* Al5Co4V(110) surface in P4/mmm, film thickness 7.9 Å: r²SCAN density of states within about 0.2 eV of the Fermi level 0.634 states/eV per atom
* UO2Br in Cmcm, 2D form, 1-layer: rVV10 cleavage energy 0.28 J/m²
* Fe-langasite Ba3Fe3Si2NbO14, point defect Ga_Si, 1 of 4 replaced: PBEsol (remark: not the ground state) net spin moment of the cell 29 μB, largest spin moment on one atom 3.667 μB
* W3TaS7Te in P3m1, point defect Br_S (site 4 of 7), 1 of 28 replaced: rev-vdW-DF2 density of states within about 0.4 eV of the Fermi level 0.311 states/eV per atom
* SrRuRhSi2 in I-4m2, (100) surface, 6.2 Å film: LDA density of states within about 0.2 eV of the Fermi level 0.608 states/eV per atom
* Cu3AgLa2As4 in C222, point defect Ge_As (site 2 of 3), 1 of 12 replaced: r²SCAN density of states within about 0.4 eV of the Fermi level 0.184 states/eV per atom
* Nb2MoSi2 in P4/mbm: PBEsol+DMFT largest lasting moment of a d shell in the paramagnet 0.170 μB, largest instantaneous moment of a d shell 1.765 μB, mass enhancement of the quasiparticles 1.127
* CuCd3Ca4O8 in I4/mmm: PBEsol volume 13.5 Å³ per atom
* Al5GaAs5Sb in P3m1, point defect Te_Sb, 1 of 4 replaced: HSE06 calculated widest gap near the Fermi level 1.252 eV, calculated gap between filled and empty levels 0.000 eV
* Ag5Zn3La2 in C2: PET-OMat-S (machine-learned potential) (remark: doubtful: the cell and its end members may not have kept one structure) energy of mixing from LaZn4 and LaAg4 in the Cmcm structure -16.62 meV/atom
* PtNi3Co2Si6 in Pm: r²SCAN density 7.730 g/cm³, mean distance to the nearest neighbour 2.328 Å, lattice constant a 5.653 Å, lattice constant b 3.250 Å, lattice constant c 7.715 Å, β of the conventional cell 94.81 °
* AgPdZrMg(110) surface in F-43m, film thickness 4.6 Å: r²SCAN+SOC surface energy 1.31 J/m²
* Sc3Ga in P63/mmc, (0001) surface, 9.8 Å film: HSE06 (remark: doubtful: it includes the strain energy of another functional's geometry) surface energy 1.23 J/m²
* Al2CuCoRu2 in P4/mmm: PBEsol volume 12.4 Å³ per atom
* ordered In0.5Al0.5Se(001) surface in C2/c, film thickness 22.1 Å: TASK calculated smallest direct gap 2.039 eV
* 2H-SiC in P63mc, point defect W_Si, 1 of 36 replaced: r²SCAN lattice constant a 3.088 Å, lattice constant c 5.059 Å, mean distance from the doped site to its 4 nearest neighbours 2.035 Å, change in volume per atom 1.045 %
* Y2BaO4 in Fd-3m, neutral point defect Y_i, 28-atom supercell: r²SCAN largest shift of a host atom 2.151 Å
* RbCl2F in Cm, (010) surface, 11.5 Å film: r²SCAN electron affinity 3.27 eV
* HgCsBrI2 in P21/m: r²SCAN lattice constant a 8.333 Å, lattice constant b 6.916 Å, lattice constant c 8.538 Å, density 4.731 g/cm³, mean distance to the nearest neighbour 2.876 Å, β of the conventional cell 107.8 °
* In2Ti5N3 in R-3m, point defect Zn_In, 1 of 8 replaced: r²SCAN lattice constant a 3.053 Å, lattice constant c 49.09 Å, mean distance from the doped site to its 12 nearest neighbours 2.993 Å, change in volume per atom -0.885 %
* CrMnRuAs in F-43m: PBEsol (remark: doubtful) bulk modulus 209 GPa
* CdZnSe2 in I-42d, Sb substituting for Se, 1 in 16: r²SCAN substitution energy 2.48 eV
* AlPtW3Mo2Ti in P1: PBEsol density of states within about 0.4 eV of the Fermi level 0.897 states/eV per atom, shear modulus (Hill average) 111.4 GPa, Young's modulus (Hill average) 291.9 GPa, highest zone-centre vibration of the computed cell 346.3 cm⁻¹, energy of mixing from TiMo5PtAl and TiW5PtAl in the Pmm2 structure 1.520 meV/atom, Poisson's ratio (Hill average) 0.310
* RhMnLaGe2 in I-4m2: r²SCAN density of states within about 0.4 eV of the Fermi level 0.509 states/eV per atom, largest spin moment on one atom 3.761 μB